We ran HSE06 on r²SCAN geometries on an O atom (bonded to 3 Ga; to 4 Ga without the defect; 3.62 Å from the defect) at interstitial H (charge +1; as a hydroxyl; nearest metals Ga at 2.5 Å, Ga at 2.6 Å, Ga at 2.6 Å, Ga at 2.7 Å and Ga at 3.3 Å) in amorphous Ga-Zn oxide (Ga:Zn = 5:1) (remark: such values missed their lab check; a learned potential made the glass; includes a lasting rearrangement of the glass) and found that its quadrupole coupling C_Q of ¹⁷O is 4.25 MHz. When an O atom (bonded to 3 Ga; 2.92 Å from the defect) at interstitial H (charge +1; as a hydroxyl; nearest metals Ga at 2.5 Å, Ga at 2.6 Å, In at 2.8 Å, Ga at 2.8 Å and Ga at 2.8 Å) in amorphous In-Ga oxide (In:Ga = 1:5) is calculated with r²SCAN (remark: such values missed their lab check; a learned potential made the glass; includes a lasting rearrangement of the glass), the quadrupole coupling C_Q of ¹⁷O is 5.55 MHz and the field-gradient asymmetry η is 0.29. We ran LAK on r²SCAN geometries on an O atom (bonded to 1 In and 2 Ga at 1.87 to 2.16 Å) in non-crystalline In-Ga oxide of metal composition In:Ga = 1:2 (quenched structure 8, no defects) (remark: such values missed their lab check; a learned potential made the glass) and found that its quadrupole coupling C_Q of ¹⁷O is 4.46 MHz. We ran HSE06 on r²SCAN geometries on an O atom (bonded to 3 In; 3.48 Å from the defect) at an O vacancy holding one H (charge +1; as H on metal; the missing O was bonded to 3 Ga; nearest metals Ga at 1.7 Å, Ga at 1.9 Å, Ga at 2.4 Å, Ga at 3.6 Å and Ga at 3.8 Å) in amorphous oxide with a metal composition of In:Ga:Zn = 1:4:1 (remark: such values missed their lab check; a learned potential made the glass) and found that its quadrupole coupling C_Q of ¹⁷O is 5.20 MHz. We ran HSE06 on r²SCAN geometries on an O atom (bonded to 1 Ga and 3 Zn; 2.92 Å from the defect) at an O vacancy holding one H (charge +1; as H on metal; the missing O was bonded to 2 Ga and 1 Zn; nearest metals Ga at 1.8 Å, Zn at 2.2 Å, Ga at 2.9 Å, Zn at 3.1 Å and Zn at 3.2 Å) in amorphous oxide with a metal composition of In:Ga:Zn = 1:1:2 (remark: such values missed their lab check; a learned potential made the glass; includes a lasting rearrangement of the glass; the sign means little, as η is near 1) and found that its quadrupole coupling C_Q of ¹⁷O is 2.60 MHz. When an O atom (bonded to 1 In, 2 Ga and 1 Zn at 1.91 to 2.34 Å) in amorphous In-Ga-Zn oxide (In:Ga:Zn = 2:3:1) (defect-free, quenched sample 8) is calculated with LAK on r²SCAN geometries (remark: such values missed their lab check; a learned potential made the glass; the sign means little, as η is near 1), the quadrupole coupling C_Q of ¹⁷O is -1.85 MHz. When an O atom (bonded to 2 Ga and 1 Zn; 3.47 Å from the defect) at interstitial H (charge +1; as a hydroxyl; nearest metals Ga at 2.4 Å, Zn at 2.4 Å, Ga at 2.6 Å, Ga at 3.1 Å and Ga at 3.3 Å) in non-crystalline Ga-Zn oxide of metal composition Ga:Zn = 2:1 is calculated with r²SCAN (remark: such values missed their lab check; a learned potential made the glass), the quadrupole coupling C_Q of ¹⁷O is 4.92 MHz and the field-gradient asymmetry η is 0.84. When an O atom (bonded to 3 Ga; 2.63 Å from the defect) at an O vacancy holding one H (charge -1; as H on metal; the missing O was bonded to 1 In, 2 Ga and 1 Zn; nearest metals Zn at 1.9 Å, Ga at 1.9 Å, In at 2.5 Å, Ga at 2.9 Å and Ga at 3.1 Å) in amorphous InGaZnO4 is calculated with r²SCAN (remark: such values missed their lab check; a learned potential made the glass; it may ionize in a larger cell; metals trap two of the electrons, and in HSE06 such forms are almost never as stable as charge +1; includes a lasting rearrangement of the glass), the quadrupole coupling C_Q of ¹⁷O is 5.55 MHz and the field-gradient asymmetry η is 0.48.